Computed values

Crystal	Symmetry	System	Functional	Result
BaInGa3	I-4m2, tetragonal	(001) biaxial strain, ε = +1%	DFT (PBEsol)	density of states within about 0.2 eV of the Fermi level 0.263 states/eV per atom; energy relative to the unstrained cell 0.954 meV/atom; mean in-plane stress, positive in tension 0.686 GPa
Mg2Sn2P3As	C2, monoclinic	-	HISS	theoretical smallest direct gap 2.386 eV; hole mass (harmonic mean over directions) 0.323 m_e; shear modulus (Hill average) 31.25 GPa; Young's modulus (Hill average) 80.81 GPa; Poisson's ratio (Hill average) 0.293; longitudinal speed of sound in a polycrystal 5.346 km/s